Q: What does rev-vdW-DF2 give for CH3CH(CH3)CH3 on the Al-terminated (10-11) surface of Ni2Al3 (remark: this method missed its lab check)?
A: The adsorption energy (negative if bound) is -0.40 eV and the formation energy (against CH4(g) and H2(g)) is 1.50 eV.

Task: estimate the optB88-vdW//rev-vdW-DF2 result for IrCp(CO)2 adsorbed on Ir(111) precovered with 7.4 O per nm² (1.61 nm² cell) (remark: the same calculation in rev-vdW-DF2 missed its lab check on clean surfaces).
Answer: adsorption energy (negative if bound) -2.29 eV

Q: What does RPBE//rev-vdW-DF2 give for adsorbed HCOOH on Me-amd-precovered (2.4 nm⁻²) Ru(10-15) (1.69 nm² cell, Me-amd: N,N'-dimethylacetamidinate) (remark: the same calculation in rev-vdW-DF2 missed its lab check on clean surfaces)?
A: The adsorption energy (negative if bound) is 0.13 eV.

Q: What does ωB97M-V//r²SCAN+rVV10 give for MeOH adsorbed on hydroxylated α-Al2O3(1-102), with 4.1 terminal OH and 4.1 bridging OH per nm² (adsorbed without dissociation, 0.82/nm²) (remark: not checked against measurements)?
A: The adsorption energy (negative if bound) is -1.82 eV.

Task: estimate the optB88-vdW//rev-vdW-DF2 result for SiH3N(CH3)2 adsorbed at 4.0 N(CH3)2 nm⁻² precoverage on the Si-terminated tetragonal WSi2(112) surface (1.24 nm² of surface per periodic cell) (remark: the same calculation in rev-vdW-DF2 missed its lab check on clean surfaces).
Answer: adsorption energy (negative if bound) -0.52 eV

Q: What does rev-vdW-DF2 give for HI on the Al-terminated (100) surface of NiAl (remark: this method missed its lab check; some starts fell apart, so it may be short-lived)?
A: The adsorption energy (negative if bound) is -0.31 eV.

Task: estimate the r²SCAN+rVV10//rev-vdW-DF2 result for IrCl3 adsorbed on Si-terminated IrSi(011) (axes b < a < c) precovered with 7.6 CH3 per nm² (1.57 nm² of surface per periodic cell) (remark: the same calculation in rev-vdW-DF2 missed its lab check on clean surfaces; the layer rearranges into a higher form than its reference, and a lower one may exist; it may split as it lands).
Answer: adsorption energy (negative if bound) -2.59 eV

Q: What does rev-vdW-DF2 give for CH3 on CO/Rh(211) at a precoverage of 9.4 CO/nm² (1.07 nm² of surface per periodic cell) (remark: this method missed its lab check on clean surfaces; the layer rearranges into a higher form than its reference, and a lower one may exist)?
A: The adsorption energy (negative if bound) is -1.67 eV and the change in adsorption energy from the clean surface (positive if weaker) is 0.76 eV.

Q: What does ωB97M-V//r²SCAN+rVV10 give for Si2Cl6 adsorbed on bare monoclinic HfO2(001) (coverage 0.95 per nm², intact) (remark: not checked against measurements; the surface is metastable, as it has a lower form; at best metastable, as a reacted form is lower in r2SCAN+rVV10)?
A: The adsorption energy (negative if bound) is -3.33 eV.

Task: estimate the RPBE//rev-vdW-DF2 result for H2O adsorbed on Mo(110) precovered with 1.8 CH2CHCHCH2 per nm² (1.12 nm² cell) (remark: the same calculation in rev-vdW-DF2 missed its lab check on clean surfaces; the layer has a lower arrangement that the search missed).
Answer: adsorption energy (negative if bound) -0.16 eV and change in adsorption energy from the clean surface (positive if weaker) 0.13 eV

Task: estimate the rev-vdW-DF2 result for SiH3N(CH3)2 adsorbed on Si-terminated CoSi2(111) precovered with 3.4 ethylcyclopentadienyl (EtCp) per nm² (1.49 nm² of surface per periodic cell) (remark: this method missed its lab check on clean surfaces; the layer has a lower arrangement that the search missed).
Answer: adsorption energy (negative if bound) -0.40 eV

Task: estimate the RPBE//rev-vdW-DF2 result for Al(CH3)2Cl/RuAl(100) (Al termination, CH3 precoverage 6.5 nm⁻²) (1.07 nm² of surface per periodic cell) (remark: the same calculation in rev-vdW-DF2 missed its lab check on clean surfaces; an adsorbed state may be short-lived).
Answer: adsorption energy (negative if bound) 0.14 eV

Task: estimate the r²SCAN+rVV10 in VASP result for GaEt3 adsorbed on fluorinated bixbyite In2O3(111), with 3.4 bridging F per nm² (adsorbed without dissociation, 0.56/nm²) (remark: not checked against measurements; at best metastable, as a reacted form is lower in r2SCAN+rVV10).
Answer: adsorption energy (negative if bound) -1.43 eV

Q: What does HSE06-D3//r²SCAN+rVV10 give for H2O2 on the bare GaN(10-10) surface (adsorbed without dissociation, 1.01/nm²) (remark: not checked against measurements; at best metastable, as a reacted form is lower in r2SCAN+rVV10)?
A: The adsorption energy (negative if bound) is -1.33 eV.

Task: estimate the rev-vdW-DF2 result for MeOH adsorbed on bare ZrN(100) (coverage 0.73 per nm², intact) (remark: the same calculation in r2SCAN+rVV10 missed its lab check; the program warned about an electronic state).
Answer: adsorption energy (negative if bound) -0.82 eV

Task: estimate the RPBE-D3//r²SCAN+rVV10 result for OH adsorbed on α-quartz SiO2(10-10) with 7.6 vicinal silanols per nm² (coverage 0.76 per nm², intact) (remark: the same calculation in r2SCAN+rVV10 missed its lab check).
Answer: adsorption energy (negative if bound) -0.45 eV

Q: What does rev-vdW-DF2//r²SCAN+rVV10 give for the N adatom on clean rutile GeO2(110) (adsorbate surface density 0.93 × 10¹⁸ m⁻²) (remark: not checked against measurements; depends on the slab's thickness)?
A: The adsorption energy (negative if bound) is -1.48 eV and the adsorption energy (against half a free N2 molecule) is 3.68 eV.

Q: What does rev-vdW-DF2//r²SCAN+rVV10 give for Si2H6 on anatase TiO2(101) fluorinated to 5.2 nm⁻² terminal F plus 5.2 nm⁻² bridging F (adsorbed without dissociation, 0.86/nm²) (remark: not checked against measurements; at best metastable, as a reacted form is lower in r2SCAN+rVV10)?
A: The adsorption energy (negative if bound) is -0.24 eV.

Task: estimate the rev-vdW-DF2 result for AlH3(N(CH3)3) adsorbed on Al-terminated Al3Ti(110) precovered with 17.9 Ti per nm² (1.4 nm² of surface per periodic cell) (remark: this method missed its lab check on clean surfaces; the program warned about an electronic state; an adsorbed state may be short-lived; it may split as it lands).
Answer: adsorption energy (negative if bound) -4.32 eV and change in adsorption energy from the clean surface (positive if weaker) -2.86 eV

Q: What does HSE06-D3//r²SCAN+rVV10 give for MoF6 adsorbed on fluorinated bixbyite Y2O3(111) with 3.1 bridging F per nm² (adsorbed without dissociation, 0.52/nm²) (remark: not checked against measurements; partly dissociated, with a bond stretched by over 18%; a bond of the surface opens)?
A: The adsorption energy (negative if bound) is -2.98 eV.

Q: What does optB88-vdW//rev-vdW-DF2 give for MoO2Cl2 adsorbed on the Si-terminated Mo3Si(110) surface precovered with 17.7 Si atoms/nm² (1.35 nm² of surface per periodic cell) (remark: the same calculation in rev-vdW-DF2 missed its lab check on clean surfaces; the surface itself rearranges; the layer rearranges into a higher form than its reference, and a lower one may exist; an adsorbed state may be short-lived; the search may have missed a lower arrangement of the layer)?
A: The adsorption energy (negative if bound) is -2.50 eV.

Q: What does RPBE-D3//r²SCAN+rVV10 give for CO adsorbed on β-Si3N4(10-10) with 4.5 NH2 and 4.5 NH per nm² (coverage 0.76 per nm², intact) (remark: not checked against measurements)?
A: The adsorption energy (negative if bound) is -0.22 eV.

Q: What does rev-vdW-DF2 give for MoCl5 on unpassivated, bare Cu(100) (adsorbed without dissociation, 0.99/nm²) (remark: the same calculation in r2SCAN+rVV10 missed its lab check)?
A: The adsorption energy (negative if bound) is -3.24 eV.

Q: What does RPBE//rev-vdW-DF2 give for Co(iPr-amd)2 adsorbed on Co/Si-terminated CoSi(100) precovered with 20.5 Co per nm² (1.56 nm² cell, iPr-amd: N,N'-diisopropylacetamidinate) (remark: the same calculation in rev-vdW-DF2 missed its lab check on clean surfaces; may include the slab's own magnetism; may be bound too weakly, as this method favours another spin)?
A: The adsorption energy (negative if bound) is -0.49 eV.

Q: What does rev-vdW-DF2 give for SiH2I2 adsorbed on Si-terminated C54-TiSi2(111) precovered with 15.4 F per nm² (1.36 nm² cell) (remark: this method missed its lab check on clean surfaces; the surface itself rearranges; the layer rearranges into a lower form than its reference; the layer has a lower arrangement that the search missed; may include a further rebuilding of the surface)?
A: The adsorption energy (negative if bound) is -0.44 eV.

Task: estimate the rev-vdW-DF2//r²SCAN+rVV10 result for WCl5 adsorbed on fluorinated β-Ga2O3(010) with 2.9 terminal and 8.7 bridging F per nm² (adsorbed without dissociation, 0.73/nm²) (remark: not checked against measurements; the surface is metastable, as it has a lower form; at best metastable, as a reacted form is lower in r2SCAN+rVV10; a bond of the surface opens).
Answer: adsorption energy (negative if bound) -1.84 eV

Q: What does r²SCAN+rVV10//rev-vdW-DF2 give for PtCl2(CO)2 adsorbed on Si-terminated PtSi(011) (axes b < a < c) precovered with 3.8 CH3 per nm² (1.58 nm² of surface per periodic cell) (remark: the same calculation in rev-vdW-DF2 missed its lab check on clean surfaces; the layer rearranges into a higher form than its reference, and a lower one may exist; an adsorbed state may be short-lived; it may split as it lands)?
A: The adsorption energy (negative if bound) is -0.80 eV.

Task: estimate the optB88-vdW//rev-vdW-DF2 result for HCOOH on Pt(111) (remark: the same calculation in rev-vdW-DF2 missed its lab check).
Answer: adsorption energy (negative if bound) -0.64 eV and formation energy (against H2O(g), CH4(g) and H2(g)) 1.26 eV

Task: estimate the rev-vdW-DF2//r²SCAN+rVV10 result for ZrCp(NMe2)3 adsorbed on Si0.5Ge0.5(100), with OH on each dimer's Si and H on its Ge, on alternate sides of the row (adsorbed without dissociation, 0.82/nm²) (remark: not checked against measurements; one random arrangement of the alloy; at best metastable, as a reacted form is lower in r2SCAN+rVV10).
Answer: adsorption energy (negative if bound) -0.89 eV

Q: What does ωB97M-V//r²SCAN+rVV10 give for RuO4 on a Ge(100)-(2×1) slab whose dimer atoms each carry one Cl (adsorbed without dissociation, 0.78/nm²) (remark: not checked against measurements; at best metastable, as a reacted form is lower in r2SCAN+rVV10; a bond of the surface opens)?
A: The adsorption energy (negative if bound) is -2.03 eV.

Task: estimate the optB88-vdW//rev-vdW-DF2 result for CO adsorbed on Ni-terminated δ-Ni2Si(100) (axes b < a < c) precovered with 5.7 CO per nm² (1.05 nm² cell) (remark: the same calculation in rev-vdW-DF2 missed its lab check on clean surfaces).
Answer: adsorption energy (negative if bound) -1.49 eV and change in adsorption energy from the clean surface (positive if weaker) 0.30 eV

Q: What does r²SCAN+rVV10 give for Mo(CO)6 on wurtzite ZnO(0001) hydroxylated with 5.6 bridging OH per square nanometre (adsorbed without dissociation, 0.92/nm²) (remark: not checked against measurements; the slab has an unscreened polarization field; a bond of the surface opens)?
A: The adsorption energy (negative if bound) is -1.51 eV.